Simulation summary

r²SCAN+D3(BJ) gives a two-dimensional crystal of monoclinic ZrTeS4 (space group C2/m) (3 monolayers) an ionisation energy of 6.03 eV.